Calculated properties

α-aluminium oxide [R-3c], O vacancy (V_O), charge -2, atom: O with 3 Al at 1.74 to 1.83 Å, 2.9 Å from the defect
functional: r²SCAN
remark: leaves out electrons in basins with no nucleus
net Bader charge on O in the ground state: -1.67 e
shift in the QTAIM atomic charge of O from its value in the defect-free crystal: 0.00 e

the gas-phase dissociation BMe(OEt) → BMe + OEt
functional: ωB97M-V//ωB97X-D3(BJ)
remark: not checked against measurements; a structure keeps a stray imaginary mode
BDE at 0 K: 4.51 eV

Be-doped layered hexagonal ZnO (4.17% of cation sites, layers held flat), unstressed, disorder represented by a single Zn₄₆Be₂O₄₈ quasirandom cell
functional: r2SCAN+rVV10
average QTAIM atomic charge of Zn: 1.31 e
average QTAIM atomic charge of Be: 1.77 e
average QTAIM atomic charge of O: -1.33 e

NaCl-type AlN with 4.17% Ca and 2.08% V substitution on the cation sublattice, unstressed, disorder represented by a single Al₄₅Ca₂VN₄₈ quasirandom cell
functional: r2SCAN+rVV10
average QTAIM atomic charge of Al: 2.54 e
average QTAIM atomic charge of V: 2.07 e
average QTAIM atomic charge of Ca: 1.36 e
average QTAIM atomic charge of N: -2.48 e

MoBr⁺ + Cl + 2e⁻ channel in electron ionization of gaseous MoClBr
functional: B2GP-PLYP-D3(BJ)//ωB97X-D3(BJ)
remark: not checked against measurements
reaction threshold energy from thermochemistry at 0 K: 11.90 eV

Ta₂C (ditantalum carbide) [P-3m1], H trapped at a vacancy of Ta, H in 3-fold Ta coordination
functional: r²SCAN
partial charge on hydrogen from Bader analysis: -0.58 e
Bader atomic volume of hydrogen: 6.8 Å^3

orthorhombic Hf0.5Zr0.5O2(100) on amorphous SiO2, Si atom (bonded to 3 O at 1.64 to 1.73 Å and 1 Hf at 2.83 Å; 1.3 Å from the defect's centre; 0.4 Å into the amorphous SiO2 from the interface) at an O vacancy (charge -1; spin moment 1 μB; 0.3 Å into the orthorhombic Hf0.5Zr0.5O2 from the interface) in a stack
functional: PBEsol ΔSCF on HSE06 geometries
remark: atoms' shifts narrowly missed their lab check; one small model of the interface; the alloy is an ordered stand-in; the frozen core made Si's shifts 12% too large in test molecules
initial-state Si 2p CLS vs. the mean line of the defect-free a-SiO₂ interior: -1.09 eV
screening contribution to the Si 2p binding-energy shift with respect to the average inside the a-SiO₂ without the defect: -1.19 eV

Ru(0001) surface with a 1/4 ML p(2×2) oxygen adlayer in hcp hollow sites, C atom (bonded to 3 H and N; one of 3 alike) of intact adsorbed NMe3, surface concentration Γ = 0.99 nm⁻²
functional: r2SCAN ΔSCF on r2SCAN+rVV10 geometries
remark: its lab check passed, but had no case like this
binding energy of the C 1s photoemission line (zero at the Fermi level, calibrated using one measured line): 285.31 eV

an interstitial H2 molecule in amorphous In-Ga-Zn oxide (In:Ga:Zn = 1:1:2), mean over sites beside voids
functional: HSE06 (relaxed in HSE06)
remark: a learned potential made the glass; not checked against measurements
minimum energy barrier for a single hop from H₂ to one H on a metal atom plus a hydroxyl, charge 0: 0.51 eV
minimum E_a for one intersite jump of H₂ (q = 0): 0.90 eV

gaseous MgF2, name: magnesium difluoride
functional: ωB97M-V without VV10//ωB97X-D3(BJ)
remark: not checked against measurements
mean static electronic polarisability: 2.64 Å^3

InGaZnO₄ quenched into the amorphous state at 3 K ps⁻¹, O atom (bonded to 3 In; 3.06 Å from the defect) at interstitial H (charge -1; as H on metal; nearest metals In at 1.9 Å, Zn at 1.9 Å, Zn at 2.5 Å, In at 3.2 Å and In at 3.3 Å)
functional: r²SCAN
remark: such values missed their lab check; a learned potential made the glass; usually not the lowest form at this charge; includes a lasting rearrangement of the glass
¹⁷O C_Q: 5.94 MHz
quadrupolar asymmetry parameter η_Q: 0.48

Cl-terminated Si(100)-(2×1) (one Cl per dimer atom), etch step (*Si)2(*SiCl)Si• + ClF3(g) → (*Si)2(*SiCl)SiF + ClF2(g) (the dangling bond taking F from ClF3), computational cell spanning 1.18 nm² in the surface plane
functional: r2SCAN+rVV10
remark: its k-points omit Γ, so the gap may be too wide
highest occupied level of the slab relative to the vacuum level before reaction: -6.07 eV
slab conduction band minimum (CBM) including surface states, relative to vacuum, before reaction: -4.94 eV